Calculated properties

crystal, case, method, remark, isotropic ²⁷Al HFCC [MHz], b(²⁷Al) = (A∥ − A_iso)/2 [MHz]
AlN, "Ge substituting for Al complexed with a N vacancy, charge +1, spin 1/2, about Cs symmetry, nucleus: Al with 3 N at 1.86 to 1.89 Å, 3.11 Å from the atom with the most spin, mean of 2 alike", HSE06, the isotropic part lacks core polarization, 110, 10.0